Compound  Space group  Case  Method  Remark  Result  lab value
YHf2Zr intermetallic  #187  -  MACE-MPA-0 (machine-learned potential)  -  volume 24.7 Å³ per atom  -
emplectite (BiCuS2)  -  -  PET-OMAD-S (machine-learned potential)  -  energy of formation -0.33 eV per atom  formation enthalpy = -138.2 kJ/mol (298 K, EMF)
cadmium(II) oxide(110)  #225  10.1 Å thick  LAK  doubtful: it includes the strain energy of another functional's geometry  surface energy 1.42 J/m²  CdO (Fm-3m): mean surface energy = 0.5 J/m² (rough surface enthalpy from heat of dissolution of powder, heat of solution calorimetry)
alpha-cesium chloride  -  neutral Cl_i defect, Cl-rich case, periodic cell with 32 atoms  DFT-PBE  doubtful: it includes the strain energy of another functional's geometry  defect formation energy 1.35 eV  -
Cr2In intermetallic  #139  (110) surface, 8.5 Å thick  DFT-PBEsol  -  density of states within about 0.2 eV of the Fermi level 0.747 states/eV per atom  -
gallium aluminum phosphide (GaAl4P5)  #44  neutral V_Al defect (site 1 of 2), 30-atom simulation cell, with respect to the elemental phases  PBEsol+D3  doubtful: it includes the strain energy of another functional's geometry  defect formation energy 5.10 eV  -
CaZnF4  I41/a  (001) surface, 5.5 Å film  DFT (LDA)  -  surface energy 0.90 J/m²  -
Ge2Si5Sn  #156  Ga_Ge defect (next to 1 Ge and 3 Si), 1 out of 8  DFT (r2SCAN)  -  lattice constant a 3.953 Å; lattice constant c 13.19 Å; mean distance from the doped site to its 4 nearest neighbours 2.391 Å; change in volume per atom -0.102 %  -
MoSeTe  P63mc  P substituting for Te, 1 in 8  hybrid DFT (HSE06)  doubtful  net spin moment of the cell 0.000 μB; largest spin moment on one atom 0.000 μB  -
SnSb2Te4  R-3m  sheet, 2 layers  optB88-vdW  -  cleavage energy 0.38 J/m²  -
As2Ga3Sb(100)  #119  8.2 Å thick  PBE+D3(BJ)  -  calculated smallest direct gap 0.667 eV  -
Ti2CuAl3 intermetallic  #8  (010) surface, 3.8 Å thick  DFT-PBE  -  calculated band gap 0.00 eV  -